DFT-HSE06 predicts that RbK2CaI5 (Immm, orthorhombic) has a computed E_g (direct) of 4.31 eV, a computed E_g^SOC of 4.11 eV and a computed min. direct gap (incl. SOC) of 4.11 eV.
r2SCAN+rVV10 predicts that Rb3PrBi2S6 (C2/m, monoclinic) has a principal EFG component V_zz at the Bi site of -0.92 ×10²¹ V/m², a Bi quadrupolar asymmetry parameter η_Q of 0.09, a magnitude of the Bi quadrupole coupling constant of 9.35 MHz and a Bi NQR frequency ν_NQR (highest line) of 1.56 MHz.
DFT-r2SCAN gives Zr4ZnAlC2 (P-6m2, hexagonal) an ε_2^inter(3 eV) of 14 and an ε_2^inter(5 eV) of 9.3.
DFT-r2SCAN predicts that BaSrZn2Ge2 (P-3m1, trigonal) has a reflectivity at 450 nm of 34 %, a reflectivity at 550 nm of 48 %, a reflectivity at 633 nm of 50 % and a reflectivity at 650 nm of 50 %.
r2SCAN+rVV10 predicts that SrInP (Pnma, orthorhombic) has a reflectivity at 450 nm of 41 %, a reflectivity at 550 nm of 41 %, a reflectivity at 633 nm of 37 % and a reflectivity at 650 nm of 36 %.
DFT-r2SCAN predicts that Pr6Fe13Hg (I4/mcm, tetragonal) has a volume per atom of 20 Å³/atom.
DFT-r2SCAN gives Mg6PtAu (R-3m, rhombohedral) a CIELAB lightness L* of 85, an a* value of -7, a b* (CIELAB color) of -5 and a chroma C* of 9.
DFT-HSE06 gives KIrH2Cl8 (P-1, triclinic) a largest absolute integrated magnetization in any Ir atomic sphere of 0.98 μ_B and a largest absolute integrated magnetization in any Cl atomic sphere of 0.13 μ_B.
r2SCAN+U+rVV10 predicts that Cs2RbMn2Cl7 (I4/mmm, tetragonal) has an electron mass m* in the basal (ab) plane of 1.3 m₀ and an electron effective mass along c of 28 m₀.
DFT-r2SCAN predicts that Pt3CuB (C2/m, monoclinic) has a computed E_g^SOC of 0.00 eV.
DFT-r2SCAN gives BaCaAu2Ga2 (P-3m1, trigonal) an average Ba Bader charge of 1.31 e, an average Ca Bader charge of 1.40 e, an average Au Bader charge of -1.30 e and an average Ga Bader charge of -0.06 e.
DFT-r2SCAN gives Sr3Cu2Al7 (R-3m, rhombohedral) (remark: metallic, and in good metals electrons carry most of the heat) a B/G of 1.36, a longitudinal speed of sound of 5.68 km s⁻¹, a speed of sound (transverse waves) of 3.46 km s⁻¹, an average sound speed v_avg of 3.82 km s⁻¹, a Θ_D of 414 K and an amorphous limit of the lattice thermal conductivity of 0.93 W m⁻¹ K⁻¹.